| formula | system | method | remark | result |
|---|---|---|---|---|
| bare W(110) | ordered monolayer of the alcohol C4H10O (R-OH → RO* + ½ H2, R = butyl) | r2SCAN+rVV10 on rev-vdW-DF2 geometries | not checked against measurements; a small difference, which magnifies errors | ΔE per added molecule (3.54 → 4.04 molecules/nm², ΔE < 0 favorable) -1.6 eV; ΔE per added molecule (4.04 → 4.72 molecules/nm², ΔE < 0 favorable) -1.0 eV |
| a-SiO$_2$ (4.1 OH/nm²) | inhibitor layer of hexanethiol (bound by HexSH + OH* → C6H13S* + H2O), 1.45 nm² cell | r2SCAN+rVV10 | this method missed its lab check on layers' densities and losses; one patch of a glass that a learned potential made; the full layer is unfavourable at 200 °C and 100 Pa; the slab has a lower form; this layer may not form | mean reaction energy of the molecules added between 2.8 and 3.4 per nm² 0.38 eV; mean reaction energy of the molecules added between 3.4 and 4.1 per nm² 1.03 eV |
| (111) face of bare copper | ordered monolayer of the thiol C8H18S (R-SH → RS* + ½ H2, R = octyl) | r2SCAN+rVV10 on rev-vdW-DF2 geometries | not checked against measurements; without the metal adatoms that real thiolates bind; a small difference, which magnifies errors | ΔE per added molecule (3.64 → 4.55 molecules/nm², ΔE < 0 favorable) -1.5 eV; ΔE per added molecule (4.55 → 5.21 molecules/nm², ΔE < 0 favorable) -2.0 eV |
| bare monoclinic HfO$_2$($\bar{1}$11) substrate | ordered monolayer of the alcohol C18H38O (R-OH → RO* + H*, R = octadecyl, H* on a surface anion) | BEEF-vdW on rev-vdW-DF2 geometries | not checked against measurements; a small difference, which magnifies errors; at one density or more, protons moved, so the layer isn't quite the equation's product | ΔE per added molecule (2.29 → 4.58 molecules/nm², ΔE < 0 favorable) -1.3 eV |
| hydroxyl-terminated α-Al$_2$O$_3$(0001) (bridging OH, 15.3 nm⁻²) | ordered monolayer of the aminosilane C12H29NSi (O-H* + R-SiMe2(NMe2) → O-SiMe2R* + HNMe2, R = octyl) | optB88-vdW on rev-vdW-DF2 geometries | not checked against measurements; a small difference, which magnifies errors | ΔE per added molecule (2.04 → 2.56 molecules/nm², ΔE < 0 favorable) -1.0 eV; ΔE per added molecule (2.56 → 3.41 molecules/nm², ΔE < 0 favorable) 2.4 eV |
| TiN(100) (clean surface) | inhibitor layer of 1,2,4-triazole (bound by triazole → C2H2N3* + ½ H2), 1.78 nm² cell | optB88-vdW//r2SCAN+rVV10 | r2SCAN+rVV10 missed its lab check on layers' densities and losses | mean reaction energy of the molecules added between 3.9 and 4.5 per nm² -1.95 eV; mean reaction energy of the molecules added between 4.5 and 5 per nm² -1.52 eV; mean reaction energy of the molecules added between 5 and 5.6 per nm² -1.37 eV; mean reaction energy of the molecules added between 5.6 and 6.2 per nm² 1.02 eV |
| bare monoclinic ZrO2(-111) | ordered monolayer of the phosphonic acid C10H6F17O3P (R-PO(OH)2 → RPO3H* + H*, R = 1H,1H,2H,2H-perfluorodecyl, H* on a surface anion) | BEEF-vdW on rev-vdW-DF2 geometries | not checked against measurements; a small difference, which magnifies errors; at one density or more, protons moved, so the layer isn't quite the equation's product | ΔE per added molecule (2.25 → 3.38 molecules/nm², ΔE < 0 favorable) -2.3 eV |
| adsorbate-free Cu$_2$O(111) | ordered monolayer of the amine C18H39N (R-NH2 → RNH2*, R = octadecyl) | rev-vdW-DF2 | not checked against measurements; a non-stoichiometric surface may be more stable; a small difference, which magnifies errors; at one density or more, not every molecule is bonded to the surface; at one density or more, includes a rearrangement of the surface | ΔE per added molecule (3.23 → 4.84 molecules/nm², ΔE < 0 favorable) -2.1 eV |